First-principles data

| Formula | Symmetry | Functional | Volume per atom [Å³ per atom] |
|---|---|---|---|
| In2TiCl6 | C2/m | rVV10 | 26.8 |
| Au2HgTe2 | Pmmn | r²SCAN | 25.7 |